Within r2SCAN+SOC, a neutral Mg interstitial in Mg3Zn4S5Se2 (R3m) (42-atom cell, from the pure elements) (remark: doubtful: it includes the strain energy of another functional's geometry) is found to have an E_form of 1.79 eV.
Within PBEsol, a neutral Ag vacancy in AgCu5P (P4/mmm) (28-atom cell, from the pure elements) is found to have an E_form of 1.47 eV.
Within SevenNet-l3i5 (machine-learned potential), the v_O^0 defect (site 2 of 2) in La3LuO6 (R-3, no. 148) (40-atom cell, from the pure elements) is found to have an E_form of 6.71 eV.
The v_Se^0 defect (next to 1 Pt and 2 Sn) in a sheet of TiSn2Pt2Se10 (30-atom cell, from the pure elements) was studied in MACE-MPA-0 (machine-learned potential), where its E_form equals 1.05 eV.
The S_Ga^0 defect in Mg2Ga2S5 (P-3m1, no. 164) (36-atom cell, from the pure elements) was studied in MACE-MPA-0+D3(BJ) (machine-learned potential), where its E_form equals 3.18 eV.
The v_Au^0 defect (2-fold site) in AuTeH (P-1, no. 2) (36-atom cell, from the pure elements) was studied in PET-MAD-S 1.6 (machine-learned potential) (remark: doubtful: it includes the strain energy of another functional's geometry), where its E_form equals 0.84 eV.
Within HSE06, a neutral F vacancy (12-fold site) in Na2ThF6 (P321) (27-atom cell, from the pure elements) (remark: doubtful: it includes the strain energy of another functional's geometry) is found to have an E_form of 6.58 eV.
The H_i^0 defect in BaTi2AlO6 (Cm, no. 8) (30-atom cell, from the pure elements) was studied in HSE06 (remark: doubtful: it includes the strain energy of another functional's geometry), where its E_form equals 1.85 eV.